Formula  Case  Functional  d_W–O (newly formed bond, final state) [Å]
hydroxylated α-cristobalite SiO2(101) (single silanols, 4.9 OH/nm²)  reaction O-WF4(OH)* + H2O → O-WF3(OH)2* + HF (co-reactant's ligand exchange; following O-H* + WF6 → O-WF5* + HF and then O-WF5* + H2O → O-WF4(OH)* + HF; the grafted W is bonded to one O of the surface), 1.63 nm² supercell  r2SCAN+rVV10  1.96